DD-r²SCAN run on gallium(III) nitride (GaN), complex of Mg replacing Ga and Mn replacing Ga, most stable configuration of each charge state (remark: not checked against measurements) finished: relaxation volume (charge -1, Fermi level at the valence band top) = 4.7 Å³, relaxation volume (charge -1, Fermi level at the conduction band bottom) = -1.4 Å³, slope of the formation energy with tensile biaxial strain in the (001) plane (charge -1, Fermi level at the valence band top) = -124 meV/%, slope of the formation energy with tensile strain under uniaxial stress along [100] (charge -1, Fermi level at the valence band top, minimum over orientations) = -55 meV/%, slope of the formation energy with tensile strain under uniaxial stress along [100] (charge -1, Fermi level at the valence band top, maximum over orientations) = -35 meV/%
GGA-PBEsol run on bare (111)-oriented Ir, band of the Ir-C stretch of CH2 bonded to C and Ir (one mode per cell) at the reacting site before the step Et* + H* → C2H6 (earlier: C2H6 dissociates at a bond to H), lateral cell size 1.0 nm² (remark: not checked against measurements) finished: infrared intensity (per cell, field normal to the surface) = 0.3 km/mol